Simulation summary

compound; symmetry; system; functional; remark; volume [Å³ per atom]
Pb₂ZnS₂Se; Cm, monoclinic; -; AM05; doubtful: the cell's symmetry or starting geometry may have kept it from a lower structure; 24
MoW₂O₉; Cmmm, orthorhombic; -; PET-OMat-S (machine-learned potential); -; 15
WSSe; Pm; -2.4% biaxial strain in the (001) plane; PET-MAD-S 1.6+D3(BJ) (machine-learned potential); -; 19
PbSnSe₂; Pmm2, orthorhombic; -; LAK; doubtful: it relaxed to a cell whose proportions differ from the given one's by over 8%; 32
MgZn₇S₆Se₂; P3m1, trigonal; -1.5% biaxial strain in the (0001) plane; r2SCAN; -; 20
TaWN; P3m1, trigonal; -; PBEsol; -; 13
La₄MnFe₃Si₄; P4̄m2, tetragonal; +1.5% biaxial strain in the (110) plane; PBEsol; -; 20
zinc blende SiGe; F4̄3m, cubic; -; LDA; -; 21
PrMn₅Sn; Pnma, orthorhombic; -; PBE; -; 16
GeSb2SeTe3; Imm2; -; PBEsol; -; 30
FeSi-type PtAl; -; -; PBEsol; -; 14
Cs₂CuBiCl₆; P4/mmm, tetragonal; -; PBE; -; 31